## tetragonal (P42/nmc) ZrO2:Lu with Lu at a cation-site fraction of 12.5% and compensating V_O at an O-site fraction of 3.12%, σ = 0, single SQS configuration, Zr28Lu4O62
HSE06 hybrid DFT results
remark: not checked against measurements
calculated band gap (counting any defect levels): 5.57 eV

## gas-phase dissociative electron attachment e⁻ + In(allyl)Me2 → InMe2⁻ + allyl
r2SCAN-D4//ωB97X-D3(BJ) results
remark: not checked against measurements
thermochemical threshold energy at 0 K: 0.62 eV

## reaction Ir(acac)3* → Ir(acac)2* + acac* on Si-terminated IrSi(011) (axes b < a < c), acac: acetylacetonate
r2SCAN+rVV10//rev-vdW-DF2 results
remark: the same calculation in rev-vdW-DF2 missed its lab check; DFT didn't follow the whole path
activation barrier from the adsorbed reactant: 1.10 eV
energy of the transition state relative to the gas-phase reactant: -1.43 eV

## Si(001)-(2×1) with first-layer atoms of Ge and all other surface sites capped by H, reaction GeH2* → Ge* + H2(g) (elimination from an adsorbed fragment; the group's H leaves with one of its own H atoms) bridging neighbouring atoms of two dimers in one row (Ge and Ge), lateral cell area of 2.36 nm²
HSE06-D3(BJ)//r2SCAN+rVV10 results
remark: not checked against measurements
reaction energy (to the separated products): 0.60 eV
reaction energy (to the adsorbed products, before desorption): 0.56 eV
desorption energy of the gaseous product: 0.04 eV

## chlorine-doped In2O3 (Ia-3) containing 9.5×10²⁰ cm⁻³ of substitutional Cl_O (2.08% of that sublattice), neutral dopants in a periodic supercell, undoped r2SCAN lattice parameters, without SOC
TASK on r2SCAN geometries results
remark: the same calculation in HSE06 missed its lab check
rise of the absorption edge (undoped host with as many electrons in rigid bands): 1.128 eV
optical effective mass (undoped host with as many electrons in rigid bands): 0.397 m_e
unscreened plasma energy (undoped host with as many electrons in rigid bands): 1.82 eV

## formation of Al(N(CH3)2)* and F* from Al(N(CH3)2)F* on the Al-terminated (100) facet of RuAl
harmonic transition-state theory on optB88-vdW//rev-vdW-DF2 results
remark: the same calculation in rev-vdW-DF2 missed its lab check on barriers
log10 of the forward rate constant in s⁻¹ (200 °C): 5.2
log10 of the forward rate constant in s⁻¹ (300 °C): 6.6
log10 of the forward rate constant in s⁻¹ (400 °C): 7.6
log10 of the backward rate constant in s⁻¹ (300 °C, per site at unit coverages): 8.8

## Si(111) with one F on each top Si atom, etch step (*Si)3Si• + CHF3(g) → (*Si)3SiF + CHF2(g) (the dangling bond taking F from CHF3), A = 1.15 nm² per surface cell
r2SCAN+rVV10 results
length of the new Si-F bond in the product: 1.60 Å

## the reaction CH3CH2CH* → CH3CH2C* + H* on Pt(111)
optB88-vdW//rev-vdW-DF2 results
remark: the same calculation in rev-vdW-DF2 missed its lab check; the saddle has no imaginary mode on a rigid slab; the saddle is mainly another motion than the bond's breaking
activation barrier from the adsorbed reactant: 0.25 eV